{"formula": "La2NBr3", "sg": "Ibam", "xc": "r2SCAN+rVV10", "ρ [g/cm³]": 5.42, "energy of cohesion [eV atom⁻¹]": 5.18}
{"formula": "KFe2Te3", "sg": "P21/m", "xc": "r2SCAN meta-GGA", "largest atomic magnetic moment [μ_B]": 3.22, "magnetization [T]": 0.00, "ferromagnetic stabilization energy relative to the lowest competing magnetic order [meV per magnetic atom]": -320}
{"formula": "rhombohedral Cs3Ag3Sb2", "sg": "R-3m", "case": "start: HSE06", "xc": "GW (G₀W₀@HSE06)", "calculated E_g [eV]": 2.19}
{"formula": "orthorhombic Li3GaP2", "sg": "Cmce", "xc": "r2SCAN+rVV10", "formation energy per atom [eV atom⁻¹]": -0.74}